{"formula": "Au_Ti substitutional defect in amorphous TiN", "case": "averaged over sites", "xc": "PBEsol on r2SCAN geometries", "remark": "not checked against measurements; a learned potential made the glass; some hops differ from the host atom's; some hops don't start from their lowest state; sites were chosen for an easy hop of the host's atom", "energy gained on bringing a Ti vacancy from far away to a neighbouring site [eV]": -0.17}